DFT results

r²SCAN-D4//ωB97X-D3(BJ) run on ion-pair production in the gas phase (e + SnF3I → SnF2I⁺ + F⁻ + e) (remark: not checked against measurements) finished: thermochemical threshold energy at 0 K = 10.20 eV
ωB97M-V//ωB97X-D3(BJ) run on gas-phase dissociative ionization e⁻ + InMe3(thf) → InMe3 + THF⁺ + 2 e⁻, thf: tetrahydrofuran (remark: not checked against measurements) finished: thermochemical threshold energy at 0 K = 9.83 eV
PBE0-D3(BJ)//ωB97X-D3(BJ) run on the gas-phase dissociative ionization e⁻ + MoCpCl(CO) → MoCpCl⁺ + CO + 2 e⁻ (remark: not checked against measurements) finished: thermochemical threshold energy at 0 K = 8.06 eV
PBE0-D3(BJ)//ωB97X-D3(BJ) run on dissociative ionization of gas-phase CF3CHFCHF2 by electron impact to give CHF2CFCF3⁺ + H + 2e⁻, parent molecule: 1,1,1,2,3,3-hexafluoropropane finished: thermochemical threshold energy at 0 K = 13.87 eV
PBE0-D3(BJ)//ωB97X-D3(BJ) run on ion-pair production in the gas phase (e + SiHFBr → SiFBr⁺ + H⁻ + e) (remark: not checked against measurements) finished: thermochemical threshold energy at 0 K = 11.10 eV
r²SCAN-D4//ωB97X-D3(BJ) run on reaction TiOBr2(g) + e⁻ → TiBr2⁻(g) + O(g) (remark: not checked against measurements; a ground state's spin is unsure) finished: thermochemical threshold energy at 0 K = 5.29 eV
B2GP-PLYP-D3(BJ)//ωB97X-D3(BJ) run on the gas-phase dissociative electron attachment e⁻ + Hdmamp → (CH3)2NCHC(CH3)2OH⁻ + H, parent molecule: 1-dimethylamino-2-methyl-2-propanol (remark: not checked against measurements) finished: thermochemical threshold energy at 0 K = 3.67 eV
B2GP-PLYP-D3(BJ)//ωB97X-D3(BJ) run on gas-phase dissociative ionization e⁻ + ZnMe(NEt2) → ZnMe + NEt2⁺ (rearranged) + 2 e⁻ (remark: not checked against measurements) finished: thermochemical threshold energy at 0 K = 8.16 eV
ωB97M-V//ωB97X-D3(BJ) run on the gas-phase dissociative electron attachment e⁻ + CF3CH2CH3 → CH3CHCF3⁻ + H, parent molecule: 1,1,1-trifluoropropane (remark: not checked against measurements) finished: thermochemical threshold energy at 0 K = 3.11 eV
CCSD(T)//ωB97X-D3(BJ) run on gas-phase ion-pair formation e⁻ + nHexNH2 → CH3CH2CH2CH2CH2CH2⁺ (rearranged) + NH2⁻ + e⁻, parent molecule: hexylamine (remark: not checked against measurements) finished: thermochemical threshold energy at 0 K = 9.78 eV
r²SCAN-D4//ωB97X-D3(BJ) run on gas-phase ion-pair formation e⁻ + IrMeF3 → IrF3⁻ + CH3⁺ + e⁻ (remark: not checked against measurements; a ground state's spin is unsure) finished: thermochemical threshold energy at 0 K = 9.69 eV
CCSD(T)//ωB97X-D3(BJ) run on ion-pair production in the gas phase (e + ZrCl3(OSiH3) → ZrCl2(OSiH3)⁺ + Cl⁻ + e) (remark: not checked against measurements) finished: thermochemical threshold energy at 0 K = 8.78 eV
r²SCAN-D4//ωB97X-D3(BJ) run on gas-phase dissociative ionization e⁻ + B(OMe)2 → B(OMe) + OCH3⁺ (rearranged) + 2 e⁻ (remark: not checked against measurements) finished: thermochemical threshold energy at 0 K = 11.21 eV
B2GP-PLYP-D3(BJ)//ωB97X-D3(BJ) run on gas-phase ion-pair formation e⁻ + HfH(NMe2)3 → Hf(NMe2)3⁺ + H⁻ + e⁻ (remark: not checked against measurements) finished: thermochemical threshold energy at 0 K = 8.17 eV
PBE0-D3(BJ)//ωB97X-D3(BJ) run on gas-phase ion-pair formation e⁻ + SnMe3(NHMe) → SnMe3⁻ + NHMe⁺ (rearranged) + e⁻ (remark: not checked against measurements) finished: thermochemical threshold energy at 0 K = 7.45 eV
B2GP-PLYP-D3(BJ)//ωB97X-D3(BJ) run on dissociative electron attachment to gas-phase NbO2Cl yielding O⁻ and NbOCl (remark: not checked against measurements) finished: thermochemical threshold energy at 0 K = 5.54 eV
r²SCAN-D4//ωB97X-D3(BJ) run on the gas-phase ion-pair formation e⁻ + RuBr(CO)3 → Ru(CO)3⁺ + Br⁻ + e⁻ (remark: not checked against measurements) finished: thermochemical threshold energy at 0 K = 7.39 eV
ωB97M-V//ωB97X-D3(BJ) run on gas-phase dissociative electron attachment e⁻ + Hf(NMe2)2(OMe) → Hf(NMe2)(OMe) + NMe2⁻ (remark: not checked against measurements) finished: thermochemical threshold energy at 0 K = 3.16 eV
ωB97M-V//ωB97X-D3(BJ) run on gas-phase dissociative electron attachment e⁻ + NiCp(allyl) → Ni(allyl) + Cp⁻ (remark: not checked against measurements) finished: thermochemical threshold energy at 0 K = 1.96 eV
r²SCAN-D4//ωB97X-D3(BJ) run on gas-phase dissociative ionization e⁻ + Zr(OMe)3(SMe) → Zr(OMe)3⁺ + SMe + 2 e⁻ (remark: not checked against measurements) finished: thermochemical threshold energy at 0 K = 9.41 eV
ωB97M-V//ωB97X-D3(BJ) run on gas-phase dissociative electron attachment e⁻ + ZrCl2(OMe)2 → ZrCl(OMe)2 + Cl⁻ (remark: not checked against measurements) finished: thermochemical threshold energy at 0 K = 1.50 eV
PBE0-D3(BJ)//ωB97X-D3(BJ) run on the gas-phase dissociative electron attachment e⁻ + GaCl2(OH2) → GaCl2⁻ + H2O (remark: not checked against measurements) finished: thermochemical threshold energy at 0 K = -2.40 eV
B2GP-PLYP-D3(BJ)//ωB97X-D3(BJ) run on gas-phase electron-impact dissociative ionization SnClI + e⁻ → I⁺ + SnCl + 2e⁻ (remark: not checked against measurements) finished: thermochemical threshold energy at 0 K = 13.04 eV
r²SCAN-D4//ωB97X-D3(BJ) run on gas-phase dissociative electron attachment e⁻ + CoCl2(SMe2) → CoCl(SMe2)⁻ (as loosely held pieces) + Cl (remark: not checked against measurements; a ground state's spin is unsure) finished: thermochemical threshold energy at 0 K = 2.82 eV
r²SCAN-D4//ωB97X-D3(BJ) run on gas-phase ion-pair formation e⁻ + Fe(dmbd)(CO)2 → Fe(CO)2⁻ + dmbd⁺ + e⁻, dmbd: 2,3-dimethylbutadiene (remark: not checked against measurements; a ground state's spin is unsure) finished: thermochemical threshold energy at 0 K = 9.61 eV
PBE0-D3(BJ)//ωB97X-D3(BJ) run on gas-phase dissociative ionization e⁻ + ZnMe2(OMe2) → ZnMe(OMe2)⁺ + CH3 + 2 e⁻ (remark: not checked against measurements) finished: thermochemical threshold energy at 0 K = 8.31 eV
r²SCAN-D4//ωB97X-D3(BJ) run on gas-phase dissociative electron attachment e⁻ + SiF2(OtBu) → SiF2 + OtBu⁻ (remark: not checked against measurements) finished: thermochemical threshold energy at 0 K = 1.39 eV
B2GP-PLYP-D3(BJ)//ωB97X-D3(BJ) run on gas-phase dissociative electron attachment e⁻ + SnCl3(OiPr) → SnCl3 + OiPr⁻ (remark: not checked against measurements) finished: thermochemical threshold energy at 0 K = 1.45 eV
ωB97M-V//ωB97X-D3(BJ) run on EI fragmentation LuCl + e⁻ → Cl⁺ + Lu + 2e⁻ in the gas phase (remark: not checked against measurements; includes a large, rough spin-orbit shift; an atom's spin-orbit lowering may be too small) finished: thermochemical threshold energy at 0 K = 18.63 eV
ωB97M-V//ωB97X-D3(BJ) run on reaction CrI3(g) + e⁻ → CrI2⁻(g) + I(g) (remark: not checked against measurements; unsure, as CCSD(T) disagrees) finished: thermochemical threshold energy at 0 K = -1.76 eV
ωB97M-V//ωB97X-D3(BJ) run on gas-phase dissociative ionization e⁻ + SbH2(SMe) → SbH2⁺ + SMe + 2 e⁻ (remark: not checked against measurements) finished: thermochemical threshold energy at 0 K = 10.96 eV
B2GP-PLYP-D3(BJ)//ωB97X-D3(BJ) run on dissociative ionization of gas-phase GeF3Br by electron impact to give GeF2Br⁺ + F + 2e⁻ (remark: not checked against measurements) finished: thermochemical threshold energy at 0 K = 14.31 eV